crystal & case & theory & remark & result \\
\hline
β-trisilicon tetranitride & C replacing Si complexed with Ge replacing Si (C_Si–Ge_Si), in its lowest form at each charge & DFT-HSE06 & the supercell may bias an open shell's anisotropy; not checked against measurements & change in formation energy at a hydrostatic volume change of +1.5% (charge -1, Fermi level at the valence band top) -4 meV; change in formation energy at -2% biaxial strain in the (001) plane (charge -1, Fermi level at the valence band top) -331 meV; change in formation energy at -1% strain under uniaxial stress along [100] in the most favourable orientation (charge -1, Fermi level at the valence band top) -81 meV; change in formation energy at +1% strain under uniaxial stress along [100] in the most favourable orientation (charge -1, Fermi level at the valence band top) 15 meV \\
wurtzite aluminium nitride & C replacing N complexed with Hf replacing Al (C_N–Hf_Al), in its lowest form at each charge & DFT-HSE06 & a charge isn't stable at this strain; not checked against measurements & change in formation energy at a hydrostatic volume change of +1.5% (charge -1, Fermi level at the valence band top) -265 meV; change in formation energy at +2% biaxial strain in the (001) plane (charge -1, Fermi level at the valence band top) -850 meV \\